When the elementary step Al(CH3CH(CH2)CH3)(acac)_ad → Al(acac)_ad + CH3CH(CH2)CH3_ad on the Al/Ru-terminated (110) face of RuAl (acac: acetylacetonate) is calculated with rev-vdW-DF2 (remark: this method missed its lab check), the forward barrier E_a,fwd, referenced to the adsorbed reactant is 1.13 eV.
We ran RPBE//rev-vdW-DF2 on the reaction Hf(CpH)* → Hf* + CpH* on Hf/N-terminated HfN(100) (remark: DFT didn't follow the whole path) and found that its forward barrier E_a,fwd, referenced to the adsorbed reactant is 2.66 eV.
When the reaction Si2Cl6* → 2 SiCl3* on Ni/Si-terminated NiSi(111) precovered with 1.9 Me-amd per nm² (1.54 nm² cell, Me-amd: N,N'-dimethylacetamidinate) is calculated with rev-vdW-DF2 (remark: this method missed its lab check on clean surfaces' barriers; the search may have missed a lower arrangement of the layer; only an estimate, as no saddle converged), the forward barrier E_a,fwd, referenced to the adsorbed reactant is 0.69 eV and the apparent activation energy relative to the gas-phase reactant is 0.02 eV.
When the reaction Si2Cl6* → 2 SiCl3* on Si-terminated IrSi(011) (axes b < a < c) precovered with 2.5 CH2CHCH2 per nm² (simulation cell of 1.57 nm² in the surface plane) is calculated with rev-vdW-DF2 (remark: this method missed its lab check on clean surfaces' barriers; the barrier may be too high, as the path starts above the reactants' lowest state; the barrier may be too low, as DFT didn't follow the whole path), the forward barrier E_a,fwd, referenced to the adsorbed reactant is 2.32 eV and the apparent activation energy relative to the gas-phase reactant is 1.80 eV.
We ran rev-vdW-DF2 on the H-elimination step cyclo[CH2CH2CH2CH2CH]* → cyclo[CH2CH2CH2CHCH]* + H* on an Ir(100) slab (remark: this method missed its lab check) and found that its forward barrier E_a,fwd, referenced to the adsorbed reactant is 0.21 eV.
We ran r²SCAN+rVV10//rev-vdW-DF2 on the reaction CH3CCHCCH2* → CH3CCHCCH* + H* on Al-terminated NiAl(100) (remark: the same calculation in rev-vdW-DF2 missed its lab check) and found that its forward barrier E_a,fwd, referenced to the adsorbed reactant is 1.11 eV.
When the reaction NH2NH* → NH2* + NH* on Rh(100) is calculated with r²SCAN+rVV10//rev-vdW-DF2 (remark: the same calculation in rev-vdW-DF2 missed its lab check), the forward barrier E_a,fwd, referenced to the adsorbed reactant is 0.62 eV.
When the reaction Mo(CH2CHCH2)Cp(CO)2* → Mo(CH2CHCH)Cp(CO)2* + H* on Mo(110) precovered with 11.4 O per nm² (simulation cell of 1.75 nm² in the surface plane) is calculated with rev-vdW-DF2 (remark: this method missed its lab check on clean surfaces' barriers; the layer rearranges into a higher form than its reference, and a lower one may exist; the layer has a lower arrangement that the search missed), the forward barrier E_a,fwd, referenced to the adsorbed reactant is 0.42 eV.